Calculated properties

crystal & system & theory & remark & result \\
\hline
Si & (Te_{Si}–Pt_{Si}) defect complex, net spin 0 μB at charge +2 and 1 μB at charge +1 & DD-r2SCAN & such values missed their lab check & vertical emission energy for recombination of a conduction band electron with the defect in charge state +2 0.79 eV; vertical defect-to-conduction-band transition energy, initial charge +1 1.05 eV; vertical emission energy for radiative hole capture at charge state +1 0.10 eV; vertical optical ionization energy, hole to the valence band, initial charge state +2 0.36 eV \\
the gas-phase dissociative ionization e⁻ + SiF3(iPr-amd) → SiF3 + iPr-amd⁺ (rearranged) + 2 e⁻ & iPr-amd: N,N'-diisopropylacetamidinato & r2SCAN-D4//ωB97X-D3(BJ) & not checked against measurements & thermodynamic threshold energy at 0 K 10.16 eV \\